DFT results

- Al₀.₆₇Sc₀.₃₃N (wurtzite), Hf content 6.25% of cation sites, compensating cation vacancies 2.08% of cation sites, stress-free, one quasi-random Al28Sc16Hf3N48 cell: LDA (remark: the same calculation in r2SCAN+rVV10 missed its lab check) kt2 (electromechanical coupling) 30.5 %
- Al₀.₇₅Sc₀.₂₅N:P (wurtzite, 8.33% of anion sites substituted), stress-free, one quasi-random Al36Sc12P4N44 cell: LDA (remark: the same calculation in r2SCAN+rVV10 missed its lab check) kt2 (electromechanical coupling) 16.4 %